First-principles data

The etch step (*CH2)2(*O)SiF + HF(g) + NH3(g) → (*CH2)2SiF2 + *OH + NH3(g) (HF breaking the Si-O back bond, with NH3 as the proton's relay; CH2 in place of two of the site's O neighbours) on α-cristobalite SiO2(101) surface with 4.9 single silanols/nm² (1.63 nm² surface cell) was studied in HSE06-D3(BJ)//r²SCAN+rVV10 (remark: not checked against measurements), where its co-adsorption energy of both molecules before reaction (negative if bound) equals -1.49 eV, its reaction energy (from the separated reactants to the separated products) equals 0.04 eV, its reaction energy (from the separated reactants to the separated products, at the best site found) equals -0.04 eV and its reaction energy (from the separated reactants to the adsorbed products, before desorption) equals -0.44 eV.